At the transition-state theory on optB88-vdW//r2SCAN+rVV10 level, the reaction SiH(NMe2)3 → Si(NMe2)3* + H* (SiH(NMe2)3 = tris(dimethylamino)silane) at a full inhibitor layer of butanethiol (bound by BuSH → C4H9* + S* + ½ H2; 2.7 per nm²), less one molecule per cell, on pristine W(110) (1.48 nm² periodic slab, gas held at 10 Pa) (remark: not checked against measurements; the inhibitors move aside, over an unknown barrier; with estimated vibrations) shows a log10 of the reaction probability per surface collision at 250 °C of 0.0.

According to transition-state theory on r2SCAN+rVV10, the reaction Mo(NtBu)2(NMe2)2 → Mo(NtBu)2(NMe2)* + NMe2* (Mo(NtBu)2(NMe2)2 = bis(tert-butylimido)bis(dimethylamido)molybdenum) at a full inhibitor layer of aniline (bound by aniline → C6H6N* + ½ H2; 4.5 per nm²) on bare TiN(100) (1.78 nm² cell, gas at 10 Pa) (remark: not checked against measurements; from a constrained structure, not a true saddle; with estimated vibrations) has a log10 of the reaction probability per surface collision at 250 °C of -57.8.